First-principles data

monoclinic cobalt monogermanide, (001) in-plane biaxial strain of +0.8%
functional: PBE
density of states within about 0.2 eV of the Fermi level: 0.548 states/eV per atom

La2VCrO6 (P4/mmm)
functional: TPSS
density of states within about 0.2 eV of the Fermi level: 0.289 states/eV per atom
spin polarisation near the Fermi level: 71.99 %
largest spin moment on one atom: 2.644 μB